Calculated properties

Within r2SCAN+U, NiGa2CrO6 (C2/c) is found to have an elastic stiffness C46 of 14.8 GPa. Within r2SCAN meta-GGA, Ba4CaZr5O15 (P4/m) is found to have a shortest Zr–O bond length of 2.07 Å, a shortest Ca–O bond length of 2.87 Å and a shortest Ba–O bond length of 2.94 Å. Within r2SCAN meta-GGA, Ni2Sn5 (C2/c) is found to have an Im ε_inter at ħω = 3 eV of 21 and an Im ε_inter at ħω = 5 eV of 5.5. Ba2HTeO6 (P1) was studied in r2SCAN meta-GGA, where its conduction-band effective mass equals 18.00 m0. Within r2SCAN + spin-orbit coupling, SrB2O4 (strontium metaborate) (Pbcn, orthorhombic) is found to have a r2SCAN gap with SOC of 5.64 eV. Within r2SCAN meta-GGA, AgAu (Pmmn) is found to have a spectral reflectance R(λ) at 450 nm of 48 %, a spectral reflectance R(λ) at 550 nm of 81 %, a spectral reflectance R(λ) at 633 nm of 88 % and a spectral reflectance R(λ) at 650 nm of 89 %. Ru3ZrB (Pm-3m, cubic) was studied in r2SCAN meta-GGA, where its mean atomic volume equals 13.8 A^3/atom. Fe4VTi (F-43m, cubic) was studied in r2SCAN meta-GGA, where its CIELAB lightness L* equals 83, its color coordinate a* equals 2, its CIELAB b* equals 8 and its chroma C* equals 8. CsAlF4·2H2O (C2/c, monoclinic) was studied in r2SCAN meta-GGA, where its conduction-band effective mass equals 0.51 m0. Within r2SCAN meta-GGA, AlGaRh2 (P4/mmm, tetragonal) is found to have a spectral reflectance R(λ) at 450 nm of 45 %, a spectral reflectance R(λ) at 550 nm of 41 %, a spectral reflectance R(λ) at 633 nm of 45 % and a spectral reflectance R(λ) at 650 nm of 46 %. Within r2SCAN meta-GGA, Ba4GdPd3O12 (C2/m) is found to have a shortest Pd–O bond length of 1.95 Å, a shortest Gd–O bond length of 2.22 Å and a shortest Ba–O bond length of 2.77 Å. Cs2InTiI6 (C2/m) was studied in r2SCAN+U+rVV10 shifted to the HSE06 gap, where its refractive index for 589 nm light polarised at an angle of 6° to the a-axis equals 2.03, its index of refraction at 589 nm for light polarized almost perpendicular to the ac-plane equals 2.11 and its refractive index at 589 nm normal to the ab plane equals 2.44. C13H16Br2Zr (P-1) was studied in r2SCAN+rVV10, where its electron effective mass along a direction 24° from [101] equals 6.2 m0, its electron effective mass along a direction 23° from [11−1] equals 10 m0 and its electron effective mass along a direction 20° from [1−1−1] equals 42 m0. MnZr3Hf3Sb2 (P-62m, hexagonal) was studied in r2SCAN meta-GGA, where its ΔEf equals -0.45 eV/atom. Within r2SCAN+rVV10, KFePuSe3 (P21/m) is found to have a shortest Fe–Se bond length of 2.42 Å, a shortest Pu–Se bond length of 2.88 Å and a shortest K–Se bond length of 3.28 Å. AgYSrF6 (P-31c, trigonal) was studied in r2SCAN meta-GGA, where its ⟨V_Bader⟩(Ag) equals 20.8 Å³, its ⟨V_Bader⟩(Sr) equals 17.8 Å³, its ⟨V_Bader⟩(Y) equals 12.3 Å³ and its ⟨V_Bader⟩(F) equals 17.7 Å³.